First-principles data

Within r2SCAN+rVV10, the (110) surface of CdZnSe2 in Pmn21 (ending in CdZnSe2 over CdZnSe2, from the bulk band edges) is found to have an electron affinity of 4.58 eV.
The (011) face of AlBa<sub>2</sub>BiS<sub>5</sub> in Pnma (terminated by BaS over BiS<sub>2</sub>, from the bulk band edges) was studied in HSE, where its electron affinity equals 2.08 eV.
Within r2SCAN+U, the (01-15) face of delafossite cuprous ferrite (terminated by a half-occupied layer of Cu over O, from the bulk band edges) is found to have an electron affinity of 4.05 eV.
The (001) face of AlBa<sub>2</sub>O<sub>5</sub>Y in P2<sub>1</sub>/c (terminated by O over O and Ba, from the bulk band edges) was studied in HSE, where its electron affinity equals 0.84 eV.
The (011) face of C<sub>10</sub>H<sub>18</sub>O<sub>4</sub>Sn<sub>2</sub> in P-1 (terminated by 2 H over H (out of H<sub>2</sub>C<sub>2</sub>O), C (out of H<sub>2</sub>C<sub>2</sub>), C (out of H<sub>2</sub>C), a half-occupied layer of H, SnH<sub>2</sub>, a half-occupied layer of H, H, 2 H (out of H<sub>2</sub>C), H<sub>2</sub>C (out of H<sub>2</sub>C<sub>2</sub>), HC<sub>2</sub>O (out of H<sub>2</sub>C<sub>2</sub>O), H and HO, from the bulk band edges) was studied in r2SCAN+rVV10, where its electron affinity equals 1.45 eV.
The (100) face of Bi<sub>14</sub>Mo<sub>5</sub>O<sub>36</sub> in C2 (terminated by O over Bi, from the bulk band edges) was studied in r²SCAN, where its electron affinity equals 3.56 eV.
The (001) surface of Ba5B4O10F2 in C2/c (ending in 2 O over B and O, from the bulk band edges) was studied in HSE, where its electron affinity equals 0.18 eV.
Within r²SCAN, the (001) surface of Ca3Al2N4 in P21/c (ending in N over Ca, from the bulk band edges) is found to have an electron affinity of 0.65 eV.
The (10-11) face of IrO<sub>6</sub>SrTe in P312 (terminated by 2 O over Ir, from the bulk band edges) was studied in HSE, where its electron affinity equals 4.37 eV.
The (001) face of rubidium tetrafluoroborate (RbBF<sub>4</sub>) in Pnma (terminated by F over F and Rb, from the bulk band edges) was studied in HSE, where its electron affinity equals 0.17 eV.
The (001) surface of In2Nb3F9 in C2/m (ending in 2 In over 5 F, from the bulk band edges) was studied in r²SCAN, where its electron affinity equals 2.67 eV.
Within HSE, the (100) surface of MnTe2S6 in C2/m (ending in S over Te, from the bulk band edges) is found to have an electron affinity of 5.66 eV.